Simulation summary

r2SCAN+U run on Cu2ZnO4 in No. 141 finished: calculated lowest direct bandgap = 1.01 eV
HSE06 run on UWO5 in No. 54 finished: calculated lowest direct bandgap = 0.51 eV